| Formula | System | Method | ECN of La | Average bond length of La [Å] | ECN of Hf | Average bond length of Hf [Å] | ECN of Zr | Average bond length of Zr [Å] |
|---|---|---|---|---|---|---|---|---|
| antipolar Pbca phase of Hf0.5Zr0.5O2 with La substituted on 6.25% of the cation sites and 1.56% of the O sites vacant for charge compensation | polar-phase (001) in-plane lattice, ε_∥ = +2%, this phase in its lowest-energy epitaxial orientation, single quasirandom Hf15Zr15La2O63 supercell | r2SCAN+rVV10 | 6.5 | 2.402 | 6.7 | 2.146 | 6.6 | 2.158 |